Computed values

According to DFT-PBEsol, Al2W5C3 [R-3m] (at 15 GPa) has an average DOS within approximately ±0.2 eV of the Fermi level of 0.602 states/eV per atom.